DFT results

Formula	Space group	Method	Energy offset between the first and second valence bands [eV]
Ca2CdSbP	Cmc21	r2SCAN+rVV10	0.15
TbNd2Na3S6	C2/m	r2SCAN	0.00
MgBaTe2	Pnma	r2SCAN+rVV10	0.00
Fr4Br3Cl	Pm-3m	r2SCAN+rVV10	0.00
C18H17BrO4	P-1	r2SCAN+rVV10	0.00
Pt3Ra2O8	C2/m	r2SCAN	0.58
PdAgCl3	C2/m	r2SCAN+rVV10	0.02
C6H4N2O2S	P21/c	r2SCAN+rVV10	0.00
Sc2Ra2O5	Pbam	r2SCAN	0.00
NbTi8AlCa10Si10O50	P-1	r2SCAN	0.02
CaRaGe	P4/nmm	r2SCAN	0.00
ScCuSrSeS2	Cmcm	r2SCAN	0.03
ScRbHBP2O9	P-1	r2SCAN	0.05
RhPTe	Pbca	r2SCAN	0.10
Mg2CdBr6	P-31m	r2SCAN+rVV10	0.00
K3LiCd2H8	P-3m1	r2SCAN	0.03